Computed values

- RbKSb2S4 [C2], (100) surface, 19.0 Å film: PBEsol ionization potential 4.67 eV
- LiSbS [P2₁/m], (100) surface plane, 8.8 Å thick film: r²SCAN ionization potential 4.78 eV
- AgZnGaSe₃ [Cm], (010) surface plane, 6.0 Å thick film: PBEsol ionization potential 5.58 eV
- VCdI₄, neutral Vac_V center in a sheet, 36-atom supercell: r²SCAN ionization potential 5.65 eV
- CdHgZnSe₃ [Cm], (010) surface plane, 8.4 Å thick film: HISS ionization potential 6.42 eV
- Ga₂AlP₂Sb [Cm], (010) surface plane, 4.0 Å thick film: PBEsol ionization potential 5.39 eV
- InP [P4₂/mnm], (100) surface plane, 17.9 Å thick film: LDA ionization potential 5.43 eV; vs observed: InP (F-43m): ionisation energy 5.65 eV ((100) face, cleaned and annealed surface, UV photoemission)
- MgZn4O5 [Immm], (010) surface, 4.3 Å film: r²SCAN ionization potential 5.16 eV